DFT results

| formula | system | functional | remark | quadrupole coupling eQVzz/h of ⁹¹Zr [MHz] | field-gradient asymmetry η | net spin on the atom (in its Voronoi cell) [electrons] | net s spin on the atom (in its PAW sphere) [electrons] | net p spin on the atom (in its PAW sphere) [electrons] | net d spin on the atom (in its PAW sphere) [electrons] |
|---|---|---|---|---|---|---|---|---|---|
| monoclinic zirconia | calcium–silicon complex (Ca_Zr–Si_Zr), charge -1, spin 1/2, about C1 symmetry, nucleus: Zr with 7 O at 2.07 to 2.26 Å, 2.26 Å from the atom with the most spin | hybrid DFT (HSE06) | this charge is never the stable one | -34.6 | 0.19 | -0.016 | -0.002 | -0.001 | -0.011 |